Calculated properties

Task: estimate the r2SCAN+rVV10 result for a shorted capacitor of polar (Pca21) HfO2 (111) between Ni(111) electrodes (6 cation planes thick, fcc Ni strained to fit the film, abrupt single-domain model, polarization counted from cubic fluorite, at the interface that the polarization points toward) (remark: not checked against measurements).
Answer: O(film)–Ni(electrode) contacts per unit interface area 11.1 per nm², minimum distance between O in the film and Ni in the electrode 1.90 Å, average O(film)–Ni(electrode) bond length 2.06 Å, Hf(film)–Ni(electrode) contacts per unit interface area 42.4 per nm², minimum distance between Hf in the film and Ni in the electrode 2.65 Å and average Hf(film)–Ni(electrode) bond length 3.16 Å